Crystal	Case	Theory	Remark	Result
hydrogen-terminated Si(111) surface with one H atom bonded to each topmost Si	reaction Si-H* + GaMe3 → Si-GaMe2* + CH4 (ligand exchange on a hydrogen-ended surface), in-plane supercell area of 1.15 nm²	r²SCAN+rVV10	not checked against measurements	E(pre-reaction complex) − E(surface) − E(gas-phase reactant) -0.39 eV; ΔE from infinitely separated reactants to infinitely separated products -0.93 eV; energy of reaction with all products still adsorbed, relative to the isolated reactants -1.08 eV; gaseous product desorption energy 0.15 eV
α-cristobalite SiO2(101) with 4.9 single silanols per nm²	reaction O-H* + SiH2(NEt2)2 → O-SiH2(NEt2)* + HNEt2 (first ligand exchange), 1.63 nm² cell	r²SCAN+rVV10	not checked against measurements	adsorption energy before reaction, E(adsorbed) − E(separated) -1.07 eV; reaction energy after desorption of the gaseous product, relative to the separated reactants -1.01 eV; energy of the separated products relative to the separated reactants, at the best site found -1.15 eV; E(adsorbed products) − E(separated reactants), before desorption -1.41 eV; product desorption energy 0.41 eV